First-principles data

barium indium arsenide Ba3In2As4 (C2/c); r²SCAN; orientationally averaged effective hole mass (harmonic average) 0.335 m_e; ω_max(Γ) of the simulation cell 207.0 cm^-1